Relaxed structures from a DFT study of the aqueous cleavage of the Si-O bond of Si(OH)3-OAl(OH)3⁻ (a cluster model of a silicate of Al) by water (helped by H3PO4); 3 further explicit waters

They can include metastable forms and fragments. Learned potentials proposed many of the starting structures.

An intermediate (1 Al, 17 H, 15 O, 1 P and 1 Si atoms, charge -1, singlet), relaxed in B3LYP-D4 in a continuum of water:
35
pbc="F F F"
O -1.126 -3.577 0.666
Al -0.796 -1.882 0.494
O 1.017 -1.787 0.318
O -1.091 -1.004 2.068
O -1.613 -1.038 -0.741
Si -1.637 0.207 -1.815
O -2.87 0.278 -2.977
O -0.453 1.454 -1.759
O -0.534 -0.631 -2.987
O 0.912 -0.619 3.693
O 2.8 1.215 -0.795
P 2.219 1.412 0.574
O 3.019 2.523 1.414
O 0.761 2.046 0.456
O 2.201 0.202 1.482
O -2.648 1.177 -0.716
O 1.896 -1.123 -1.984
O -1.709 1.437 1.711
H 1.376 -1.632 -0.638
H 1.48 -1.057 0.851
H -0.346 -0.977 2.752
H -2.596 -0.094 -3.827
H -2.898 2.034 -1.088
H -0.828 -1.533 -3.181
H 1.477 -0.244 2.97
H 1.39 -1.397 4.017
H 0.278 1.301 -2.377
H 3.131 3.367 0.946
H 0.278 1.825 -0.412
H 1.02 -0.908 -2.418
H -2.114 1.379 0.787
H -0.813 1.789 1.533
H 2.253 -0.258 -1.669
H -2.046 -3.868 0.694
H -1.388 -0.017 1.959

An intermediate (1 Al, 17 H, 15 O, 1 P and 1 Si atoms, charge -1, singlet), relaxed in B3LYP-D4 in a continuum of water:
35
pbc="F F F"
O 0.806 1.925 1.142
Al 1.132 -0.026 1.077
O 1.992 0.121 -0.676
O 2.724 0.142 1.914
O -0.461 -0.304 0.247
Si -1.541 -1.55 0.235
O -1.127 -1.924 -1.476
O -1.997 -1.35 1.983
O -3.154 -1.246 -0.158
O 0.143 -0.182 2.783
O -1.167 -0.048 -3.226
P -0.711 1.395 -2.73
O 0.81 1.411 -2.585
O -1.349 1.563 -1.276
O -1.291 2.426 -3.643
O -0.904 -3.081 0.668
O 1.758 3.299 -0.899
O 1.524 -1.991 1.04
H -0.131 2.167 1.207
H 2.891 0.48 -0.651
H 2.898 1.019 2.276
H -1.538 -2.727 -1.825
H -1.16 -3.335 1.568
H -3.318 -1.244 -1.112
H -1.122 -0.803 -2.529
H -0.745 -0.659 2.615
H -2.743 -0.746 2.101
H 1.506 0.582 -1.438
H -0.984 0.867 -0.62
H 0.589 -0.613 3.527
H 1.408 2.711 -1.62
H 2.032 -2.329 1.793
H 1.316 4.152 -1.024
H 1.179 2.48 0.388
H 0.735 -2.585 0.923

An intermediate (1 Al, 17 H, 15 O, 1 P and 1 Si atoms, charge -1, singlet), relaxed in B3LYP-D4 in a continuum of water:
35
pbc="F F F"
O -2.169 1.234 -0.796
Al -1.413 0.364 0.78
O -2.372 -1.118 0.531
O -1.929 1.716 1.773
O 0.231 0.317 -0.046
Si 1.911 0.889 0.422
O 3.481 1.338 0.991
O 1.147 2.312 0.916
O 2.422 0.761 -1.168
O -0.629 3.434 -0.867
O 0.606 -4.386 -1.472
P 0.327 -3.116 -0.74
O 1.459 -2.971 0.395
O 0.294 -1.821 -1.536
O -1.049 -3.274 0.046
O -0.556 -0.571 2.354
O -1.674 -0.461 -2.804
O 1.936 -0.477 1.458
H -2.032 0.664 -1.607
H -3.064 -1.072 -0.142
H -1.666 1.681 2.701
H 3.93 2.002 0.45
H 0.264 -0.491 -0.646
H 1.731 0.593 -1.824
H -1.675 2.086 -0.955
H -0.15 3.585 -1.696
H 1.744 2.934 1.355
H -1.006 -1.06 -2.379
H 0.421 -0.676 2.197
H 1.578 -2.065 0.778
H -0.905 -1.456 2.545
H 2.745 -0.548 1.988
H -2.434 -1.027 -3.007
H 0.048 3.085 -0.237
H -1.553 -2.406 0.244

The products' complex (1 Al, 17 H, 15 O, 1 P and 1 Si atoms, charge -1, singlet), relaxed in B3LYP-D4 in a continuum of water:
35
pbc="F F F"
O 1.702 0.149 -0.324
Al 0.725 0.401 1.329
O 1.545 -1.068 1.942
O 0.591 3.644 -0.595
O -0.862 0.138 0.499
Si -0.431 0.933 -3.006
O 0.055 -0.555 -3.447
O -1.627 0.959 -1.897
O 0.874 1.736 -2.4
O -0.203 0.547 3.116
O -0.068 -4.387 -1.308
P 0.23 -3.056 -0.705
O 0.952 -3.28 0.701
O -1.157 -2.334 -0.363
O 1.081 -2.088 -1.522
O 1.324 2.067 1.446
O -1.475 -1.796 3.253
O -0.996 1.587 -4.4
H 1.535 0.8 -1.048
H 1.429 -1.266 2.88
H 0.84 3.086 0.198
H 0.42 -1.165 -2.745
H -0.755 -0.271 3.278
H 0.711 2.524 -1.802
H -0.787 1.31 3.248
H -0.333 3.896 -0.45
H -1.357 0.687 -0.97
H 1.205 -2.418 1.185
H -1.048 -1.382 -0.042
H -2.438 -1.777 3.375
H -1.633 0.256 1.071
H -1.402 2.465 -4.363
H -1.346 -2.131 2.35
H 1.549 -0.75 -0.755
H 1.149 2.54 2.271

The reactants' complex (1 Al, 17 H, 15 O, 1 P and 1 Si atoms, charge -1, singlet), relaxed in B3LYP-D4 in a continuum of water:
35
pbc="F F F"
O -1.513 0.631 -0.091
Al -0.275 1.461 1.156
O -0.874 0.333 2.405
O -0.924 3.084 0.913
O 1.199 0.957 0.291
Si 1.776 0.686 -1.192
O 1.151 1.699 -2.319
O 3.387 1.009 -1.297
O 1.539 -0.89 -1.587
O 0.993 2.246 2.568
O -1.491 -4.115 0.387
P -0.802 -2.82 0.657
O -0.73 -1.824 -0.501
O -1.506 -2.097 1.884
O 0.691 -3.148 1.126
O 2.205 -1.093 1.836
O -1.724 -1.505 -3.008
O -1.502 1.181 -2.732
H -1.609 1.008 -1.001
H -0.394 0.334 3.244
H -1.668 3.156 0.301
H 0.199 1.575 -2.55
H -1.23 -1.123 2.068
H 0.736 -1.312 -1.18
H 0.595 2.844 3.222
H 1.751 2.728 2.198
H 3.976 0.544 -0.685
H -2.628 -1.845 -3.077
H 1.858 -0.307 1.349
H -1.652 0.224 -2.961
H 2.07 -0.887 2.774
H -2.126 1.699 -3.26
H -1.428 -1.736 -2.092
H -1.295 -0.341 -0.237
H 1.246 -2.352 1.391
